Q: What does r²SCAN + SOC give for MnPd9Ga2 intermetallic [P4/mmm]?
A: The magnetic anisotropy constant is 0.026 MJ/m³ and the magnetic anisotropy energy is 0.028 meV per magnetic atom.

Task: estimate the DFT (r2SCAN) result for CrMnRuSi [I-4m2].
Answer: field gradient Vzz (Cr) -3.91 ×10²¹ V/m², field gradient's asymmetry (Cr) 0.00, quadrupole coupling size (Cr) 14.2 MHz, highest NQR line (Cr) 7.09 MHz, field gradient Vzz (Mn) 2.50 ×10²¹ V/m² and field gradient's asymmetry (Mn) 0.00

Q: What does DFT (r2SCAN) give for Sr5AgZn2 intermetallic [I4/mcm]?
A: The cohesive energy is 2.01 eV/atom, the states at Fermi level is 0.81 per eV per atom, the unenhanced Sommerfeld coefficient is 15.20 mJ/(mol K²) and the density is 3.91 g/cm³.

Task: estimate the DFT (r2SCAN) result for 193Ir Mössbauer spectroscopy of lithium silver iridium fluoride LiAgIrF6 [C2/c].
Answer: quadrupole splitting (Ir) -6.15 mm/s, field gradient Vzz (Ir) -39.8 ×10²¹ V/m² and field gradient's asymmetry (Ir) 0.12

Task: estimate the DFT (r2SCAN) result for TiPd2Au intermetallic [Pmmn].
Answer: field gradient Vzz (Au) 19.6 ×10²¹ V/m², field gradient's asymmetry (Au) 0.47, quadrupole coupling size (Au) 259 MHz and highest NQR line (Au) 134 MHz

Task: estimate the DFT (r2SCAN) result for In8GaBi2 intermetallic [C2/m].
Answer: energy above hull 89 meV/atom

Task: estimate the DFT (r2SCAN) result for Mo3Al2C [P4132].
Answer: lowest plasmon 20.62 eV

Task: estimate the r²SCAN + SOC result for the zirconium vanadium antimonide Zr6VSb2 [P-62m].
Answer: magnetic anisotropy constant 0.0054 MJ/m³ and magnetic anisotropy energy 0.0067 meV per magnetic atom